Simulation summary

- CuBiTe<sub>2</sub> (#122): SevenNet-0 (machine-learned potential) formation energy per atom -0.15 eV atom⁻¹; vs observed: CuBiTe2 (phase not stated): formation enthalpy = -61.3 kJ/mol (298 K, EMF)
- C28H32CdO9 (C2), at 3 GPa: HSE06+D3(BJ) calculated energy gap 3.53 eV
- V10Ru (C2/m), +2% biaxial strain in the (001) plane: DFT-PBEsol N(E) within ~0.4 eV of E<sub>F</sub> 1.259 states/eV per atom, energy relative to the unstrained structure 5.813 meV atom⁻¹, mean in-plane stress (negative in compression) 3.490 GPa
- Zr<sub>2</sub>OsCo (#166), +1.5% biaxial strain parallel to (110): DFT-HSE06 (remark: not the ground state) volume 17.6 Å³/atom
- Ag<sub>3</sub>AuCd<sub>2</sub>O<sub>8</sub> (#2), -2.4% biaxial strain parallel to (010): DFT-PBEsol volume 12.1 Å³/atom
- TlAlPAs (#8), in the unit cell of InAlPAs: GW (G₀W₀@r²SCAN) calculated energy gap 1.05 eV
- TiCo2Si6 (P-3m1): PET-OMat-S (machine-learned potential) bulk modulus B 140 GPa
- W<sub>2</sub>AlC (#194): DFT-HSE06 N(E) within ~0.2 eV of E<sub>F</sub> 0.400 states/eV per atom, G<sub>H</sub> 131.1 GPa, E<sub>Hill</sub> 331.1 GPa, single-crystal elastic constant C11 386.2 GPa, single-crystal elastic constant C12 112.5 GPa, single-crystal elastic constant C13 175.1 GPa
- C<sub>5</sub>H<sub>5</sub>Cl<sub>3</sub>Hf (#11), under 1.5 GPa pressure: HSE06+D3 calculated energy gap 4.87 eV
- Zn2PtO4 (Imma), Imma order with 46% unlike pairs: DFT-PBEsol ΔE vs. Cmmm order 209.2 meV atom⁻¹
- Ni<sub>7</sub>Pd<sub>9</sub> (#139): DFT-PBEsol (remark: doubtful) lowest zone-center optical phonon frequency (negative if imaginary) 66.48 cm⁻¹
- gamma-Ti<sub>3</sub>O<sub>5</sub>: MVS (remark: doubtful: the average over energy may be far from the value at the Fermi level itself, and can even change the other way) N(E) within ~0.4 eV of E<sub>F</sub> 0.702 states/eV per atom
- stannite Cu<sub>2</sub>HgGeS<sub>4</sub>, -1% biaxial strain parallel to (110): DFT-HSE06 lattice strain Δd/d<sub>0</sub> of the (110) planes 0.755 %
- Ta<sub>5</sub>Mn<sub>4</sub>Ni (#123), under 8 GPa pressure: r²SCAN-L N(E) within ~0.2 eV of E<sub>F</sub> 0.573 states/eV per atom
- Ca<sub>3</sub>Ag<sub>3</sub>BiP<sub>2</sub> (#174): DFT (LDA) lowest zone-center optical phonon frequency (negative if imaginary) 64.97 cm⁻¹
- Heusler FeCo<sub>2</sub>Ge, +1% biaxial strain parallel to (001): DFT-r2SCAN N(E) within ~0.2 eV of E<sub>F</sub> 0.155 states/eV per atom, mean magnitude of the group velocity on the Fermi surface 9.756 10⁵ m/s, spin polarization near E<sub>F</sub> 95.48 %, max. atomic spin moment m<sub>s</sub> 3.106 μ_B, energy relative to the unstrained structure 1.918 meV atom⁻¹, mean in-plane stress (negative in compression) 2.784 GPa
- Sr<sub>2</sub>RuMnO<sub>6</sub> (#124): DFT-r2SCAN (remark: doubtful) total magnetic moment per atom 0.55 μ_B/atom
- LaPtAuPb<sub>2</sub> (#129): DFT-HSE06 calculated energy gap 0.00 eV
- Fe<sub>2</sub>CoPt<sub>2</sub>Ni<sub>3</sub> (#47), -2.25% [100] uniaxial strain: DFT (LDA) N(E) within ~0.2 eV of E<sub>F</sub> 0.798 states/eV per atom, spin polarization near E<sub>F</sub> -40.84 %, max. atomic spin moment m<sub>s</sub> 2.836 μ_B
- Cd5Se3Te2 (C2/m), at 1.5 GPa: vdW-DF-C09 volume 24.0 Å³/atom
- Al<sub>3</sub>P<sub>2</sub>As (#12), Immm ordered phase: DFT-r2SCAN cell length a 6.241 Å, unit-cell edge length b 10.92 Å, c lattice constant 3.583 Å, density 3.606 g cm⁻³, average nearest-neighbor distance 2.507 Å
- Cs<sub>2</sub>InF<sub>5</sub> (#123), +1.5% (001) biaxial strain, out-of-plane dimension fixed: DFT-HSE06 calculated E<sub>g</sub> (direct) 7.001 eV
- MoCu<sub>3</sub>Al<sub>6</sub> (#156): WC N(E) within ~0.2 eV of E<sub>F</sub> 0.362 states/eV per atom
- TiPt3Al5 (Imm2): MS2 N(E) within ~0.2 eV of E<sub>F</sub> 0.568 states/eV per atom